Simulation summary

r2SCAN predicts that a pair made of a substitutional Li impurity at the Zn site and a substitutional Li impurity at the Zn site in zincblende ZnSe [F4̄3m] (charge 0, Cs symmetry, atom: the defect's Li with the shorter distance to its nearest Se, with 4 Se as neighbours) has a largest wavenumber from the one-atom partial Hessian (rest of the lattice frozen) of 490 cm-1, a second-highest vibrational wavenumber from the single-atom partial Hessian (all other atoms frozen) of 414 cm-1 and an Einstein wavenumber along the softest principal axis (all other atoms fixed) of 180 cm-1.

rev-vdW-DF2 predicts that AA-stacked bilayer 1T-MgBr₂ (atomic planes listed from the bottom, A/B/C for anions and a/b/c for cations) (remark: not checked against measurements; sensitive to the choice of valence shells) has a d_int (distance between the layers' facing atomic planes) of 3.245 Å.